Computed values

Crystal	Symmetry	System	Functional	Reduction potential vs. Li [V]	Li capacity of the first reduction step [mAh/g]
eulytine (bismuth orthosilicate)	-	metal: Li	r2SCAN	2.39	136
CuMn6(P3O10)(P2O7)2	P2_1/m	metal: Li	r2SCAN+U	3.01	51